{"compound": "RuAl (CsCl prototype), Σ5 (210)[001] symmetric tilt GB, Cu on Al site", "system": "one solute per 1.19 nm² of GB, occupying the most loosely packed Al site", "method": "r2SCAN meta-GGA", "remark": "not checked against measurements", "segregation energy from a substitutional site in bulk RuAl (negative if bound) [eV]": -0.35}